Compound, Symmetry, Case, Theory, Remark, Result, observed
ZrTiSe4, P2/m, -, PBE+D3(BJ), -, density of states within about 0.2 eV of the Fermi energy 0.213 states/eV per atom, -
Co3Si5Zn, P3m1, "(11-20) facet, 5.7 Å thin film", WC, -, calculated band gap 0.0 eV, -
ordered Sn0.5Ge0.5Bi2Te4, Cm, -, PET-OMat-S+D3(BJ) (machine-learned potential), -, formation energy per atom -0.2 eV/atom, -
WMoSe2Te2, P-6m2, "neutral Te vacancy, 24-atom cell, from the pure elements", PET-MAD-S 1.6 (machine-learned potential), doubtful: it includes the strain energy of another functional's geometry, energy of formation 2.0 eV, -
L10 NiPd, P4/mmm, "(110) surface, 5.7 Å film", r2SCAN, -, work function φ 4.9 eV, -
V3Si, P42/mmc, "Ta substituting for V (next to 4 Si and 10 V), under +1.5% of biaxial strain in the (001) plane, 16.7% Ta", r2SCAN, doubtful, density of states within about 0.4 eV of the Fermi energy 1.021 states/eV per atom, -
ScAlN2, R-3m, "(10-10) surface, 4.4 Å film", PBE, doubtful: it includes the strain energy of another functional's geometry, surface energy γ 2.7 J m⁻², -
AlO3Y, P3m1, "(11-20) facet, 6.6 Å thin film", HSE06@PBE, -, E_vac − E_CBM 1.3 eV, -
rhombohedral BiFeO3, -, -, PBE, -, cell length a 5.622 Å; c lattice constant 14.04 Å, "a = 5.58, c = 13.874 Å (rhombohedral R3c, powder, XRD Rietveld)"
MoTi, C2/m, "(110) facet, 9.8 Å thin film", LDA, -, surface energy γ 2.8 J m⁻², -
H3Mg3N, Pm-3m, "Cd_Mg, 1 of 12 replaced", SevenNet-l3i5 (machine-learned potential), -, energy of substitution 2.2 eV, -
orthorhombic PtSi, -, "(100) facet, 8.4 Å thin film", optB88-vdW, -, work function φ 5.0 eV, PtSi (Pnma): work function = 4.97 eV
Ge2PbSi, I-42d, -, PET-OMAD-S (machine-learned potential), -, incompressibility 55 GPa, -
zero-dimensional perovskite Cs4PbBr6, R-3c, -, revPBE, doubtful: it includes the strain energy of another functional's geometry, formation energy per atom -1.6 eV/atom, -
tetragonal HfO2, -, "(100) facet, 9.0 Å thin film", HSE06@PBE, -, VBM depth below vacuum 6.2 eV, -
ordered Mg0.5Hg0.5Se0.5Te0.5, R3m, "(11-20) facet, 4.4 Å thin film", WC, doubtful: it includes the strain energy of another functional's geometry, surface energy γ 0.2 J m⁻², -